Calculated properties

Calculations on a (1 0 0) slab of perovskite YGaO3 (Pnma, no. 62) (5.5 Å film) with MACE-MPA-0+D3(BJ) (machine-learned potential) yield an E_surf of 1.45 J m-2. With PET-OMat-S (machine-learned potential), we obtain for a (1 1 0) slab of Ir2Co3 (I4/mmm, no. 139) (3.7 Å film) an E_surf of 2.61 J m-2.